Simulation summary

Mg4BiSe2Cl (No. 139) was studied in PBEsol+D3, where its hole mass (harmonic mean over directions) equals 0.404 m_e.

Ga2STe2 (Imm2) (-1.5% biaxial strain in the (100) plane) was studied in DFT (PBEsol) (remark: doubtful: two programs disagree under PBEsol), where its hole mass (harmonic mean over directions) equals 0.235 m_e.

Within DFT (PBEsol), HfZr2Pt4Bi4 (No. 39) (remark: doubtful: the gap is so narrow that the bands may be inverted) is found to have a hole mass (harmonic mean over directions) of 0.362 m_e.

C14H8O2 (No. 14) was studied in rVV10, where its hole mass (harmonic mean over directions) equals 4.221 m_e.

Within rVV10, C6H8B2O4 (No. 2) ((010)-plane biaxial strain: +2.4%) (remark: doubtful) is found to have a hole mass (harmonic mean over directions) of 1.725 m_e.

Within DFT (PBEsol), Hg2Zn5S5Se2 (No. 160) ((0001)-plane biaxial strain: +0.8%) is found to have a hole mass (harmonic mean over directions) of 0.278 m_e, an energy relative to the unstrained cell of 0.969 meV/atom and a mean in-plane stress, positive in tension of 0.938 GPa.

C3H3BrN2S3 (P21/m) (-1.5% biaxial strain in the (001) plane, other dimensions held) was studied in rVV10, where its hole mass (harmonic mean over directions) equals 2.236 m_e, its energy relative to the unstrained cell equals 0.885 meV/atom and its mean in-plane stress, positive in tension equals -0.644 GPa.

Within DFT (r2SCAN), BaLuAgS3 (No. 63) is found to have a hole mass (harmonic mean over directions) of 0.611 m_e.

Within DFT (PBEsol), Al3NO7 (No. 160) (remark: doubtful) is found to have a hole mass (harmonic mean over directions) of 3.264 m_e.

Cu2ZnGa2S5 (Cm) (+2.4% biaxial strain in the (010) plane, other dimensions held) was studied in DFT (r2SCAN), where its hole mass (harmonic mean over directions) equals 0.834 m_e, its energy relative to the unstrained cell equals 12.27 meV/atom and its mean in-plane stress, positive in tension equals 4.230 GPa.

Cs3MnO4 (I-42m) was studied in DFT (PBEsol) (remark: doubtful), where its hole mass (harmonic mean over directions) equals 3.038 m_e.

Li2HgGeS2Se2 (No. 42) ((001)-plane biaxial strain: -1%) was studied in hybrid DFT (HSE06) (remark: doubtful), where its hole mass (harmonic mean over directions) equals 0.978 m_e.

Within DFT (PBEsol), Rb2Ge2Se5 (No. 14) (lattice fixed to that of K2Ge2Se5) (remark: doubtful) is found to have a hole mass (harmonic mean over directions) of 4.227 m_e.

CaN6 (P21/m) was studied in DFT (PBEsol), where its hole mass (harmonic mean over directions) equals 3.168 m_e.

Within rev-vdW-DF2, WOBr2I2 (No. 1) (remark: doubtful) is found to have a hole mass (harmonic mean over directions) of 0.493 m_e.

Within DFT (PBEsol), InAlPAs (No. 25) (under 6 GPa) is found to have a hole mass (harmonic mean over directions) of 0.217 m_e.

AlS (aluminum monosulfide) (No. 194) was studied in DFT (LDA), where its hole mass (harmonic mean over directions) equals 0.577 m_e.

Pb2FeSbO6 (No. 225) was studied in DFT (r2SCAN) (remark: not the ground state; doubtful), where its hole mass (harmonic mean over directions) equals 0.667 m_e.

B6NP5 (No. 25) ((001)-plane biaxial strain: +3%) was studied in DFT (PBEsol), where its hole mass (harmonic mean over directions) equals 0.306 m_e, its median energy of the optical transitions equals 5.915 eV, its energy relative to the unstrained cell equals 22.73 meV/atom and its mean in-plane stress, positive in tension equals 11.11 GPa.

Within rev-vdW-DF2, PdSeBr (C2/m) (remark: doubtful) is found to have a hole mass (harmonic mean over directions) of 2.000 m_e.

Within DFT (PBEsol), Lu3CuSiSe7 (No. 173) is found to have a hole mass (harmonic mean over directions) of 0.621 m_e.

Ga2Si2Se7 (No. 12) was studied in rMGGAC, where its hole mass (harmonic mean over directions) equals 0.956 m_e.

Within TM, stibnite antimony sulfide (No. 62) (under +1.5% shear between [001] and [010]) is found to have a hole mass (harmonic mean over directions) of 0.797 m_e.

Within GLLB-SC, C3H9ClGe (No. 11) (under 4 GPa) is found to have a hole mass (harmonic mean over directions) of 1.471 m_e.

scheelite lutetium niobate ((001)-plane biaxial strain: +1.6%) was studied in DFT (PBEsol) (remark: doubtful), where its hole mass (harmonic mean over directions) equals 1.999 m_e.

Mg7S5Se2 (No. 166) (-2.4% biaxial strain parallel to (0001), zero out-of-plane strain) was studied in DFT (r2SCAN), where its hole mass (harmonic mean over directions) equals 0.526 m_e, its energy relative to the unstrained cell equals 13.54 meV/atom and its mean in-plane stress, positive in tension equals -5.113 GPa.

Within rSCAN, LiBSe2 (No. 122) (-1% axial strain in the [001] direction) is found to have a hole mass (harmonic mean over directions) of 0.386 m_e, a median energy of the optical transitions of 6.354 eV, an energy relative to the unstrained cell of 0.208 meV/atom and a uniaxial stress, positive in tension of -0.361 GPa.

BaCu2TiS4 (No. 23) (under 3 GPa) was studied in N12, where its hole mass (harmonic mean over directions) equals 0.390 m_e.

PbNiC2O6 (R-3m) (at 2.5 GPa) was studied in LAK, where its hole mass (harmonic mean over directions) equals 3.244 m_e and its largest spin moment on one atom equals 1.754 μB.

MgAg2SiTe4 (No. 121) (-0.5% axial strain in the [110] direction) was studied in DFT (LDA), where its hole mass (harmonic mean over directions) equals 0.215 m_e.

Rb2NaLaF6 (No. 87) was studied in DFT (PBEsol) (remark: doubtful), where its hole mass (harmonic mean over directions) equals 7.438 m_e.

Within vdW-DF-cx, Cd2ZnSSe2 (No. 36) (under uniaxial strain of +2.4% in the [100] direction, other dimensions fixed) is found to have a hole mass (harmonic mean over directions) of 0.272 m_e.